Calculated properties

Task: estimate the rSCAN result for BiTeF (P63mc).
Answer: m_e* 0.30 m_e

Q: What does PBE give for Cs2Sn2IBrCl4 (P4/mmm, #123) ((1+1) SL)?
A: The m_e* is 0.12 m_e.

Q: What does r2SCAN give for hexagonal InGaO3 (P63/mmc, #194)?
A: The m_e* is 0.23 m_e.

Q: What does PBE give for ZrPtGe (F-43m, #216)?
A: The m_e* is 1.07 m_e.

Task: estimate the rev-vdW-DF2 result for Sn4SSe3 (Pm).
Answer: m_e* 0.18 m_e

Q: What does PBEsol give for In2Al2AsP2Sb (Pm, #6)?
A: The m_e* is 0.08 m_e.

Task: estimate the rev-vdW-DF2 result for Sn2Ge2SSeTe2 (Pm, #6) ((2+2) SL) (remark: doubtful: the gap is so narrow that the bands may be inverted).
Answer: m_e* 0.21 m_e

Q: What does r2SCAN give for HfSnCl8 (P-1, #2) ((2+2) SL)?
A: The m_e* is 1.97 m_e.